r2SCAN+rVV10 gives In2TaNb2S6 (R32, rhombohedral) a states at the Fermi level per eV per atom of its element (In 5s) of 0.033, a states at the Fermi level per eV per atom of its element (In 5p) of 0.051, a states at the Fermi level per eV per atom of its element (Ta 5d) of 0.63, a states at the Fermi level per eV per atom of its element (Nb 4d) of 0.76 and a states at the Fermi level per eV per atom of its element (S 3p) of 0.073.
r2SCAN+rVV10 predicts that C12H24S4 (P21, monoclinic) has a nearest neighbours (C–H) of 1.09 Å and a nearest neighbours (C–S) of 1.81 Å.
r²SCAN predicts that La3Pd3Ge (Imm2, orthorhombic) has a nearest neighbours (Pd–Ge) of 2.49 Å, a nearest neighbours (Pd–Pd) of 2.76 Å, a nearest neighbours (La–Pd) of 3.03 Å and a nearest neighbours (La–Ge) of 3.07 Å.
r²SCAN gives TaSbO4 (Pc) a quadrupole coupling size (Sb) of 344 MHz and a highest NQR line (Sb) of 103 MHz.
r2SCAN+rVV10 gives C12H12CrO6 (R3c, rhombohedral) a nearest neighbours (H–C) of 1.08 Å, a nearest neighbours (C–O) of 1.17 Å and a nearest neighbours (Cr–C) of 1.81 Å.
r²SCAN predicts that SrPd2Ge (Pnma, orthorhombic) has a permittivity at 633 nm (ε1) of 4.2 and a permittivity at 633 nm (ε2) of 15.
r²SCAN predicts that LaInGe2 (P4/mmm, tetragonal) has a mean Bader charge (La) of 1.35 e, a mean Bader charge (In) of 0.02 e and a mean Bader charge (Ge) of -0.68 e.
r2SCAN+rVV10 predicts that Ca5LaTe6 (C2/m, monoclinic) has a band centre from the Fermi level (filled shells, Te 5p) of -3.86 eV.
r2SCAN+rVV10 gives Rb4YAc3S8 (R-3m, rhombohedral) a field gradient Vzz (Y) of 1.89 ×10²¹ V/m², a field gradient's asymmetry (Y) of 0.00, a field gradient Vzz (Ac) of 17.7 ×10²¹ V/m² and a field gradient's asymmetry (Ac) of 0.36.
r²SCAN predicts that LaSc4Zn5 (P4/mmm, tetragonal) has a states at the Fermi level of 0.82 per eV per atom.
r²SCAN gives Ni20Ga3B6 (Fm-3m, cubic) a states at the Fermi level per eV per atom of its element (Ni 3d) of 0.50, a states at the Fermi level per eV per atom of its element (Ga 4s) of 0.023, a states at the Fermi level per eV per atom of its element (Ga 4p) of 0.21 and a states at the Fermi level per eV per atom of its element (B 2p) of 0.18.
r2SCAN+rVV10 predicts that C12H13ClN2O3 (P21, monoclinic) has a hole mass (at 6° from the normal to the ab plane) of 5.7 m_e and a hole mass (at 6° from a) of 20 m_e.
r2SCAN+rVV10 gives C14H12CuN8S2 (C2/c, monoclinic) a nearest neighbours (C–H) of 1.08 Å, a nearest neighbours (C–N) of 1.18 Å, a nearest neighbours (C–C) of 1.39 Å, a nearest neighbours (C–S) of 1.62 Å and a nearest neighbours (Cu–N) of 1.94 Å.
r²SCAN gives Ir2HfAl (P4/mmm, tetragonal) a reflectance (450 nm) of 42 %, a reflectance (550 nm) of 43 %, a reflectance (633 nm) of 49 % and a reflectance (650 nm) of 50 %.
r²SCAN predicts that PtCu5 (C2/m, monoclinic) has an electrons per atom (filled shells, Pt 5d) of 9.3, a band centre from the Fermi level (filled shells, Pt 5d) of -3.36 eV, an electrons per atom (filled shells, Cu 3d) of 9.8 and a band centre from the Fermi level (filled shells, Cu 3d) of -2.78 eV.
r²SCAN gives MnPd7Sb2 (I4/mmm, tetragonal) a magnetisation of 0.30 T and a spin polarisation at Fermi level of 11 %.